Calculated properties

Calculations on the manganese interstitial in cubic cobalt silicide CoSi2 [No. 225] with RPBE on r²SCAN geometries (remark: not checked against measurements) yield a dissolution energy of Mn, referenced to bulk Mn of -0.61 eV.

With r²SCAN, we obtain for a copper dopant on a carbon site in trigonal tantalum carbide Ta2C [No. 164] (chemical potentials bounded by the elemental phases or spontaneous vacancy formation, competing compounds not considered) (remark: not checked against measurements) a dissolution energy of Cu from bulk Cu (Ta-rich) of 3.80 eV and a dissolution energy of Cu from bulk Cu (C-rich) of 5.99 eV.

Calculations on an extra Mo atom in amorphous silicon oxycarbide with 9% C and no H (charge 0, mean over cells' lowest sites) with DD-PBE0 on r²SCAN geometries (remark: not checked against measurements; the glass is a bond-switching model) yield a solution energy relative to a free Mo atom of -1.80 eV.

Calculations on one HF molecule in SiO2 glass (deepest energy well in a single cell, centered 2.58 Å from the closest atom of the undisturbed matrix, with a closest contact of 1.67 Å between H and O) with r²SCAN on r²SCAN+rVV10 geometries (remark: not checked against measurements; a learned potential made the glass) yield a gas insertion energy E_ins (w.r.t. the free gas, negative for binding) of -0.36 eV.

With r²SCAN, we obtain for an extra Mo atom in amorphous Ti37Al27C36 (relaxed from the largest voids, mean over sites) (remark: not checked against measurements; a learned potential made the glass) an E_sol (ref. bulk Mo) of 0.30 eV.

With r²SCAN+rVV10 on rescaled r²SCAN geometries, we obtain for interstitial O in RuAl [Pm-3m] (most stable site, O next to 2 Al and 4 Ru, O taken from H2O with release of H2) (remark: not checked against measurements) a solution energy without ZPE correction of 1.40 eV and an energy of dissolution (r2SCAN ZPVE included) of 1.19 eV.

Calculations on one H2O molecule in Al2SiO5 glass (deepest energy well in a single cell, centered 2.23 Å from the closest atom of the undisturbed matrix, with a closest contact of 1.61 Å between H and O) with r²SCAN on r²SCAN+rVV10 geometries (remark: not checked against measurements; a learned potential made the glass; bonds of the glass change; for the intact gas, which may also react with the glass) yield a gas insertion energy E_ins (w.r.t. the free gas, negative for binding) of -1.50 eV.

Calculations on an interstitial Ga atom in amorphous SiOC with 9% C and no H (q = +3, E_F = E_g/2 above the VBM, average of the lowest-energy sites of all cells) with r²SCAN+rVV10 on r²SCAN geometries (remark: not checked against measurements; the glass is a bond-switching model) yield an E_sol (ref. bulk Ga) of 5.93 eV and a solution energy relative to a free Ga atom of 2.90 eV.

Calculations on one HF molecule in 7 at.% F-doped silica glass (SiOF) modeled as Si36F8O68 (deepest energy well in a single cell, centered 2.54 Å from the closest atom of the undisturbed matrix, with a closest contact of 1.69 Å between H and F) with r²SCAN+rVV10 (remark: not checked against measurements; the glass is a bond-switching model) yield a gas insertion energy E_ins (w.r.t. the free gas, negative for binding) of -0.48 eV and a zero-point correction to the dissolution energy of 0.07 eV.

With r²SCAN on r²SCAN+rVV10 geometries, we obtain for one Ar atom in amorphous HfO2 (at one cell's lowest site, centred 2.48 Å from the nearest atom of the undisturbed glass, closest contact Ar to O 2.66 Å) (remark: not checked against measurements; a learned potential made the glass) a gas insertion energy E_ins (w.r.t. the free gas, negative for binding) of 1.12 eV.

With r²SCAN+rVV10 on rescaled r²SCAN geometries, we obtain for O at a vacancy trap on the Al sublattice of cubic intermetallic ScAl [No. 221] (O with 1 Al and 4 Sc neighbors, including Al vacancy formation, chemical potentials from gaseous O2 for O and the pure element for Al) (remark: not checked against measurements) a solution energy without ZPE correction of -4.16 eV and an energy of dissolution (r2SCAN ZPVE included) of -4.13 eV.

Calculations on one NH3 molecule in SiCO glass without hydrogen (carbon content 9 at.%, represented by Si42C10O64) (deepest energy well in a single cell, centered 2.38 Å from the closest atom of the undisturbed matrix, with a closest contact of 1.97 Å between N and Si) with r²SCAN on r²SCAN+rVV10 geometries (remark: not checked against measurements; the glass is a bond-switching model; for the intact gas, which may also react with the glass) yield a gas insertion energy E_ins (w.r.t. the free gas, negative for binding) of -1.08 eV.

Calculations on an extra Cu atom in amorphous Ti42Si8N50 (relaxed from the largest voids, mean over sites) with PBEsol on r²SCAN geometries (remark: not checked against measurements; a learned potential made the glass) yield an E_sol (ref. bulk Cu) of 0.47 eV.

With rev-vdW-DF2 on r²SCAN+rVV10 geometries, we obtain for one He atom in Nb2O5 glass (deepest energy well in a single cell, centered 2.65 Å from the closest atom of the undisturbed matrix, with a closest contact of 2.68 Å between He and O) (remark: not checked against measurements; a learned potential made the glass) a gas insertion energy E_ins (w.r.t. the free gas, negative for binding) of 0.01 eV.

With PBEsol on r²SCAN geometries, we obtain for amorphous HfO2 with one added Cu atom (q = -1, E_F = E_g/2 above the VBM, average of the lowest-energy sites of all cells) (remark: not checked against measurements; a learned potential made the glass; charge or spin leaves the guest in some cells; the glass settled further in some cells) an E_sol (ref. bulk Cu) of 3.02 eV and a solution energy relative to a free Cu atom of -1.05 eV.

With RPBE on rescaled r²SCAN geometries, we obtain for interstitial H in Mo [Im-3m] (most stable site, H next to 4 Mo, H taken from H2 gas) a solution energy without ZPE correction of 0.73 eV and an energy of dissolution (r2SCAN ZPVE included) of 0.85 eV.